Calculated properties

Task: estimate the r2SCAN meta-GGA result for Al replacing Sn in rutile SnO<sub>2</sub> (N↑ − N↓ equivalent to 1 μB at q = 0 and 0 μB at q = -1) (remark: such values missed their lab check).
Answer: accepting-mode phonon energy ħΩ for charge state 0, along the 0/-1 configuration coordinate 28 meV, Franck–Condon energy E<sub>FC</sub> in final charge state -1, from the ground-state geometry of initial charge state 0 0.38 eV, Huang–Rhys factor on the q = -1 potential energy surface, starting from the q = 0 structure 6.2, accepting-mode phonon energy ħΩ for charge state -1, along the 0/-1 configuration coordinate 39 meV and emission linewidth at 0 K for electron capture by the 0 charge state 0.39 eV

Q: What does HISS give for Ru replacing Cd in zincblende CdTe (total magnetic moment 3 μB for q = +1 and 4 μB for q = 0, metastable configuration at q = +1) (remark: a lower electronic state was found; one charge would lose its carrier to a band; such values missed their lab check)?
A: The accepting-mode phonon energy ħΩ for charge state +1, along the +1/0 configuration coordinate is 7 meV, the Franck–Condon energy E<sub>FC</sub> in final charge state 0, from the ground-state geometry of initial charge state +1 is 0.26 eV, the Huang–Rhys factor on the q = 0 potential energy surface, starting from the q = +1 structure is 25, the accepting-mode phonon energy ħΩ for charge state 0, along the +1/0 configuration coordinate is 9 meV and the emission linewidth at 0 K for electron capture by the +1 charge state is 0.14 eV.